DFT results

When a (001)-oriented surface of FeSi-type CrSi (4.5 Å film) is calculated with LDA (remark: doubtful: it includes the strain energy of another functional's geometry), the surface formation energy is 2.18 J m-2.